## orthorhombic Y<sub>3</sub>Ge<sub>4</sub> [Cmcm, no. 63], r2SCAN-optimized geometry with lattice parameters a < b < c
LAK results
ρ₀λ product along a (constant mean free path approximation): 24.5 ×10⁻¹⁶ Ω m²
ρ₀λ product along b (constant mean free path approximation): 39.1 ×10⁻¹⁶ Ω m²
product of bulk resistivity and electron mean free path for current along c, with constant mean free path: 26.6 ×10⁻¹⁶ Ω m²
ρλ (constant λ, from direction-averaged σ): 28.8 ×10⁻¹⁶ Ω m²

## hcp Ca [P63/mmc], r2SCAN structure
PBEsol results
ρ₀λ product along a (constant mean free path approximation): 24.0 ×10⁻¹⁶ Ω m²
product of bulk resistivity and electron mean free path for current along c, with constant mean free path: 15.1 ×10⁻¹⁶ Ω m²
ρλ (constant λ, from direction-averaged σ): 20.1 ×10⁻¹⁶ Ω m²

## RuB2-type OsB<sub>2</sub>, relaxed using the r2SCAN functional, a the shortest axis and b the longest
PBEsol results
ρ₀λ product along a (constant mean free path approximation): 17.4 ×10⁻¹⁶ Ω m²
ρ₀λ product along b (constant mean free path approximation): 12.6 ×10⁻¹⁶ Ω m²
product of bulk resistivity and electron mean free path for current along c, with constant mean free path: 16.0 ×10⁻¹⁶ Ω m²
ρλ (constant λ, from direction-averaged σ): 15.1 ×10⁻¹⁶ Ω m²

## hexagonal Zr<sub>5</sub>Sb<sub>4</sub> [P6<sub>3</sub>/mcm, no. 193], DFT-r2SCAN optimised crystal structure
LAK results
ρ₀λ product along a (constant mean free path approximation): 25.3 ×10⁻¹⁶ Ω m²
product of bulk resistivity and electron mean free path for current along c, with constant mean free path: 12.7 ×10⁻¹⁶ Ω m²
ρλ (constant λ, from direction-averaged σ): 19.0 ×10⁻¹⁶ Ω m²

## HfOsSi [P-62m]
PBEsol results
remark: not checked against measurements; the phonons aren't converged; the lattice has imaginary phonons at 295 K in one or more functionals
ρ₀λ product along a (constant mean free path approximation): 32.6 ×10⁻¹⁶ Ω m²
product of bulk resistivity and electron mean free path for current along c, with constant mean free path: 6.76 ×10⁻¹⁶ Ω m²
ρλ averaged over directions at constant λ: 14.3 ×10⁻¹⁶ Ω m²

## orthorhombic CaPtCd [Pnma, no. 62], relaxed using the r2SCAN functional, b the shortest axis and c the longest
PBEsol results
ρ₀λ product along a (constant mean free path approximation): 19.2 ×10⁻¹⁶ Ω m²
ρ₀λ product along b (constant mean free path approximation): 16.8 ×10⁻¹⁶ Ω m²
product of bulk resistivity and electron mean free path for current along c, with constant mean free path: 16.6 ×10⁻¹⁶ Ω m²
ρλ (constant λ, from direction-averaged σ): 17.4 ×10⁻¹⁶ Ω m²

## tetragonal LaZn<sub>2</sub>Al<sub>2</sub> [I4/mmm, no. 139], DFT-r2SCAN optimised crystal structure
PBEsol results
ρ₀λ product along a (constant mean free path approximation): 15.6 ×10⁻¹⁶ Ω m²
product of bulk resistivity and electron mean free path for current along c, with constant mean free path: 23.5 ×10⁻¹⁶ Ω m²
ρλ (constant λ, from direction-averaged σ): 17.5 ×10⁻¹⁶ Ω m²

## orthorhombic ScNiB<sub>4</sub> [Pbam, no. 55], DFT-r2SCAN optimised structure, c<sub>0</sub> < a<sub>0</sub> < b<sub>0</sub>
HSE06 results
ρ₀λ product along a (constant mean free path approximation): 20.0 ×10⁻¹⁶ Ω m²
ρ₀λ product along b (constant mean free path approximation): 33.8 ×10⁻¹⁶ Ω m²
product of bulk resistivity and electron mean free path for current along c, with constant mean free path: 11.9 ×10⁻¹⁶ Ω m²
ρλ (constant λ, from direction-averaged σ): 18.3 ×10⁻¹⁶ Ω m²

## hexagonal Lu<sub>3</sub>Ni<sub>7</sub>B<sub>2</sub> [P6<sub>3</sub>/mmc, no. 194], DFT-r2SCAN optimised crystal structure
LAK results
ρ₀λ product along a (constant mean free path approximation): 24.7 ×10⁻¹⁶ Ω m²
product of bulk resistivity and electron mean free path for current along c, with constant mean free path: 11.7 ×10⁻¹⁶ Ω m²
ρλ (constant λ, from direction-averaged σ): 18.0 ×10⁻¹⁶ Ω m²

## orthorhombic Ba<sub>2</sub>Pd<sub>5</sub>Ge<sub>4</sub> [Cmce, no. 64], DFT-r2SCAN optimised structure, c<sub>0</sub> < a<sub>0</sub> < b<sub>0</sub>
LAK results
ρ₀λ product along a (constant mean free path approximation): 29.1 ×10⁻¹⁶ Ω m²
ρ₀λ product along b (constant mean free path approximation): 42.1 ×10⁻¹⁶ Ω m²
product of bulk resistivity and electron mean free path for current along c, with constant mean free path: 21.2 ×10⁻¹⁶ Ω m²
ρλ (constant λ, from direction-averaged σ): 28.5 ×10⁻¹⁶ Ω m²

## hexagonal LiAuSn [P6<sub>3</sub>/mmc, no. 194], DFT-r2SCAN optimised crystal structure
HSE06 results
ρ₀λ product along a (constant mean free path approximation): 15.6 ×10⁻¹⁶ Ω m²
product of bulk resistivity and electron mean free path for current along c, with constant mean free path: 10.5 ×10⁻¹⁶ Ω m²
ρλ (constant λ, from direction-averaged σ): 13.4 ×10⁻¹⁶ Ω m²

## Pd3Pb2Se2 [R-3m], r2SCAN structure
HSE06 results
ρ₀λ product along a (constant mean free path approximation): 45.2 ×10⁻¹⁶ Ω m²
product of bulk resistivity and electron mean free path for current along c, with constant mean free path: 51.4 ×10⁻¹⁶ Ω m²
ρλ (constant λ, from direction-averaged σ): 47.1 ×10⁻¹⁶ Ω m²